Simulation summary

[r²SCAN] amorphous InGaZnO4 cooled from the melt at 270 K/ps, O atom (bonded to 1 In, 1 Ga and 1 Zn; 3.59 Å from the defect) at interstitial H (charge -1; as a hydroxyl; nearest metals Ga at 2.3 Å, Ga at 2.3 Å, Zn at 2.4 Å, Zn at 2.5 Å and In at 3.2 Å) (remark: such values missed their lab check; a learned potential made the glass; metals trap two of the electrons, and in HSE06 such forms are almost never as stable as charge +1; includes a lasting rearrangement of the glass): ¹⁷O QCC (C_Q) = 3.98 MHz, η (EFG) = 0.86